Computed values

Task: estimate the DFT-r2SCAN result for an O vacancy near the interface of HfSiO4 on Si(001) (7.1 Å into the amorphous HfSiO4 from interface 1, the upper (001) face of Si against HfSiO4, total charge +1, reaction: H in the O vacancy → the vacancy + H on a nearby anion) (remark: one path at one site in one model; the products have a lower arrangement; not checked against measurements).
Answer: E_a,rev 0.35 eV and energy of reaction (final minus initial state) 2.20 eV

Task: estimate the r2SCAN ΔSCF result for an In atom (with a share of the trapped electrons; neighbours O at 2.13, 2.20, 2.37 and 2.42 Å; nearest metal Zn at 2.82 Å; 5.24 Å from the defect) at interstitial H (charge -1; as a hydroxyl; nearest metals Ga at 2.5 Å, In at 2.7 Å, In at 2.8 Å, In at 3.0 Å and Ga at 3.0 Å) in a-In–Ga–Zn–O with cation ratio In:Ga:Zn = 2:3:1 (remark: not checked against measurements; a learned potential made the glass; it may ionize in a larger cell; metals trap two of the electrons, and in HSE06 such forms are almost never as stable as charge +1; without the cell's charged background, about 0.2 eV higher per unit of positive charge).
Answer: In 3d binding energy relative to the average for indium in the defect-free film -0.74 eV

Task: estimate the DFT-r2SCAN result for a Ga atom (bonded to 5 O; 3.83 Å from the defect) (the lower in shift of 2 such) at interstitial H (charge -1; as H on metal; nearest metals Ga at 1.8 Å, In at 1.9 Å, Ga at 2.5 Å, Ga at 2.9 Å and Ga at 3.1 Å) in a-InGaO (In:Ga = 2:1) (remark: not checked against measurements; a learned potential made the glass; usually not the lowest form at this charge; without the cell's charged background, about 0.2 eV higher per unit of positive charge; with the core hole its sign may differ).
Answer: Ga 1s binding energy shift in the initial-state approximation, relative to the Ga mean in the pristine film -0.12 eV and ΔE_B(Ga 1s, initial state) with respect to the same site in the defect-free cell 0.01 eV

Task: estimate the rev-vdW-DF2 result for the surface reaction Hf(NH₂)F(ads) + H(ads) → Hf(NH₂)(ads) + HF(ads) on Hf/N-terminated HfN(100) (remark: this method missed its lab check; freeing the products takes more than this barrier; the path's real top is probably higher; only an estimate, as no saddle converged; a reactant or product has no intact minimum).
Answer: barrier height from the separately adsorbed reactants 3.05 eV

Task: estimate the DFT-r2SCAN result for an O atom (bonded to 2 Ga and 1 Zn; 3.08 Å from the defect) at interstitial H (charge -1; as H on metal; nearest metals Zn at 1.7 Å, Zn at 1.7 Å, Zn at 3.2 Å, Ga at 3.3 Å and Ga at 3.3 Å) in a-GaZnO (Ga:Zn = 1:1) (remark: such values missed their lab check; a learned potential made the glass; usually not the lowest form at this charge).
Answer: nuclear quadrupole coupling constant C_Q of ¹⁷O -4.82 MHz and asymmetry η_Q of the quadrupole coupling tensor 0.49

Task: estimate the r2SCAN ΔSCF on r2SCAN+rVV10 geometries result for an O atom (in ClMoO2; bonded to Mo; one of 2 alike) of the adsorbed product of the step Ge-H* + MoO2Cl2 → Ge-MoO2Cl* + HCl on H/Ge(111) (1 ML, one H on each top Ge) (coverage 0.80 per nm²) (remark: its lab check passed, but had no case like this; the product may have lower forms; less sure, as electrons probably drifted into a level that the hole pulls down).
Answer: O 1s binding energy (referenced to the vacuum level of the adsorbate-free surface, calibrated to one measured line) 535.22 eV

Q: What does r2SCAN+rVV10 give for a 3-atom Bi cluster on bare β-Si3N4(0001) (unreacted with the surface) (remark: this method missed its lab check; the surface is metastable, as it has a lower form)?
A: The energy of the heaped or upright form relative to the flat-lying form is 2.75 eV.

Task: estimate the rev-vdW-DF2 result for monolayer CdCl₂ on monolayer SnSe₂ in antiparallel AbC BaC stacking (sites lettered from the bottom, anions in capitals, strained to a common lattice) (remark: not checked against measurements; sensitive to the choice of valence shells).
Answer: stacking energy with respect to AbC AcB 0.39 meV per unit cell and vertical distance between the nearest atomic planes of adjacent layers 3.068 angstrom

Task: estimate the LAK on r2SCAN geometries result for diamond (space group Fd-3m) doped with 3.12 at.% substitutional bismuth on carbon sites (5.5×10²¹ atoms/cm³) (periodic array of neutral dopants, at the undoped r2SCAN lattice, no spin-orbit coupling) (remark: not checked against measurements; its carriers are neither clearly free nor bound).
Answer: shift of the valence band maximum on doping, referenced to the host atomic cores 0.635 eV, retained spectral weight at the valence band maximum (VBM) 63 % and fraction of the valence band edge state on bismuth 16 %

Task: estimate the ωB97X-D3(BJ) result for the gas-phase reaction WO(NH₂)F₃ + NH₃ → WO(NH₂)₂F₂ + HF.
Answer: change in entropy from reactants to products at 298 K and 1 bar -14.0 J/(mol K) and vibrational zero-point term in Δ_rH -0.6 kJ mol⁻¹

Q: What does DFT-r2SCAN give for a Zn atom (bonded to 5 O; 3.76 Å from the defect) at an O vacancy holding one H (charge +1; as H on metal; the missing O was bonded to 1 In, 1 Ga and 2 Zn; nearest metals Ga at 1.9 Å, Zn at 2.3 Å, In at 2.5 Å, Zn at 2.6 Å and Ga at 3.2 Å) in a-In–Ga–Zn–O with cation ratio In:Ga:Zn = 3:2:1 (remark: not checked against measurements; a learned potential made the glass; includes a lasting rearrangement of the glass; without the cell's charged background, about 0.2 eV higher per unit of positive charge; with the core hole its sign may differ)?
A: The Zn 1s binding energy shift in the initial-state approximation, relative to the Zn mean in the pristine film is -0.04 eV and the ΔE_B(Zn 1s, initial state) with respect to the same site in the defect-free cell is 0.02 eV.

Task: estimate the RPBE result for an ordered alloy with Si on 1 of 8 Ti sites in TiN (space group Fm3̄m) (neutral Ti7SiN8 cell of symmetry Fm-3m).
Answer: mean a-axis lattice parameter in terms of the host cell 4.246 angstrom

Q: What does DFT-HSE06 give for a zirconium-for-gallium substitution paired with hydrogen in an interstitial position in monoclinic Ga₂O₃ (in its lowest form at each charge) (remark: the pair may not be bound; not checked against measurements)?
A: The lowest principal value of the defect elastic dipole, q = +2, Fermi energy at the valence-band maximum (expansion positive) is 10.6 eV, the second-largest principal value of the elastic dipole tensor P_ij at q = +2 with the Fermi level at the valence band edge (positive sign for expansion) is 14.5 eV and the P_1 in the +2 charge state for E_F = E_v (elastic dipole principal values ordered P_1 ≥ P_2 ≥ P_3, positive for dilatation of the crystal) is 14.7 eV.

Q: What does HSE06 ΔSCF on r2SCAN+rVV10 geometries give for a surface F atom (bonded to Al, and to Si of the adsorbate; 0.1 Å below the adsorbate-free surface's top heavy atom) beside intact adsorbed SiCl4 on AlN(0001) surface with three F atoms per four surface Al atoms (coverage 1.00 per nm²) (remark: its lab check passed, but had no case like this; the slab has an unscreened polarization field; the slab's own field lowers the top's lines by roughly 0.55 eV against the substrate's; at best metastable, as a reacted form is lower; a bond of the surface opens)?
A: The F 1s binding energy (referenced to the vacuum level of the adsorbate-free surface, calibrated to one measured line) is 694.62 eV.

Q: What does transition-state theory on PBEsol with r2SCAN+rVV10's prefactor give for a lone Co adatom on the Pb-alloyed Mo(110) surface, with Pb in 25% of top-layer sites (remark: not checked against measurements; the adatom is metastable, as it's lower once it enters or rearranges the surface; the added element's arrangement is assumed)?
A: The hopping rate per path in the easiest direction at 25 °C is 5.4e-08 s⁻¹, the hopping rate per path in the easiest direction at 100 °C is 0.00053 s⁻¹, the hopping rate per path in the easiest direction at 250 °C is 19 s⁻¹ and the hopping rate per path in the easiest direction at 400 °C is 6200 s⁻¹.

Task: estimate the DFT-r2SCAN result for interstitial H next to interstitial O in hexagonal La2O3 (space group P-3m1) (charge +1, at a 6-fold site of O, C1 symmetry, local vibrational mode: the 4th highest of 4, a bend or wag of H across its bond to O) (remark: may lie within the host's longitudinal optical band).
Answer: harmonic vibrational frequency 570 cm-1

Q: What does rev-vdW-DF2//r2SCAN+rVV10 give for fluorinated monoclinic ZrO2(001), with 7.5 bridging F per nm², after replacing 0.9 O per nm² by 2 F each (1.07 nm² cell) (remark: a rebuilt layer, which a real surface needn't reach)?
A: The vacuum potential energy step change from the unmodified surface, relative to the deep-slab potential is 0.27 eV.

Q: What does DFT-r2SCAN give for a Zn atom (bonded to 4 O at 1.87 to 2.12 Å) in a-In–Ga–Zn–O with cation ratio In:Ga:Zn = 1:2:1 (defect-free, quenched sample 8) (remark: such values missed their lab check; a learned potential made the glass)?
A: The ⁶⁷Zn C_Q is -22.9 MHz and the asymmetry η_Q of the quadrupole coupling tensor is 0.86.

Task: estimate the r2SCAN+rVV10 result for the reaction Cu* + Cl* + 2 N2H4(g) → Cu vacancy + CuCl(N2H4)2(g) at a top Cu atom (originally bonded to 3 Cl) on CuCl(110) (1.60 nm² cell) (remark: not checked against measurements; the whole slab distorted, so it may not be the real surface).
Answer: energy change of the overall reaction per etched atom 0.31 eV

Task: estimate the PBE0-D3(BJ)//ωB97X-D3(BJ) result for the gas-phase protolysis PtH(MeCp)(CH3)2 + H2 → PtH2(MeCp)(CH3) + CH4 (remark: the same calculation in ωB97M-V missed its lab check on activation energies; part of the path wasn't followed, so the barrier may be higher).
Answer: ΔH‡(298 K) relative to separated reactants on the singlet surface 164.7 kJ mol⁻¹

Q: What does ωB97X-D3(BJ) give for gaseous triplet CuH(CH3)I (remark: a species has a lower, rearranged form; a species is a high-lying triplet, not what would really form)?
A: The electric dipole moment is 3.78 D.

Task: estimate the rev-vdW-DF2 result for a cluster of 2 Mg atoms on a 1L h-BN sheet (lowest form found, unreacted with the surface) (remark: the same calculation in r2SCAN+rVV10 missed its lab check).
Answer: energy per atom to break the cluster up completely into isolated adatoms on the surface 0.03 eV, E_detach (one atom to an isolated adatom) 0.06 eV, energy per metal atom referenced to the bulk phase of the metal 1.19 eV and average binding energy per atom of the supported cluster, free-atom reference (positive = bound) 0.18 eV

Task: estimate the LAK on r2SCAN geometries result for an O atom (bonded to 3 In and 1 Ga; 2.42 Å from the defect) at interstitial H (charge -1; as H on metal; nearest metals Ga at 1.7 Å, In at 1.9 Å, In at 2.3 Å, Zn at 3.2 Å and Ga at 3.5 Å) in a-In–Ga–Zn–O with cation ratio In:Ga:Zn = 3:1:2 (remark: such values missed their lab check; a learned potential made the glass; usually not the lowest form at this charge).
Answer: nuclear quadrupole coupling constant C_Q of ¹⁷O -1.45 MHz

Task: estimate the binary-encounter-Bethe (BEB) theory on G0W0 levels//ωB97X-D3(BJ) result for gaseous C2HF (name: fluoroacetylene) (remark: not checked against measurements).
Answer: total ionisation cross section σ_ion for 12 eV electrons 0.102 Å², total ionisation cross section σ_ion for 15 eV electrons 0.614 Å², total ionisation cross section σ_ion for 20 eV electrons 1.43 Å², total ionisation cross section σ_ion for 30 eV electrons 3.00 Å², total ionisation cross section σ_ion for 50 eV electrons 4.50 Å² and total ionisation cross section σ_ion for 70 eV electrons 4.98 Å²